First-principles data

We ran HSE06 (partly with r2SCAN force constants) + T-matrix and Boltzmann transport on a substitutional vanadium impurity at the C site in 4H-silicon carbide (4H polytype, quasi-cubic (k) C site, neutral, 3 unpaired electrons, V relaxed off the site, like an interstitial beside a vacancy, averaged over directions) (remark: the same calculation in r2SCAN missed its lab check; leaves out scattering by the defect's spin or reorientation; rough, as it's largely extrapolated to long waves; from a small supercell, whose images affect the defect strongly) and found that its κ_lat(300 K) at a defect concentration of 1×10²¹ cm⁻³ is 74.3 W/(m K).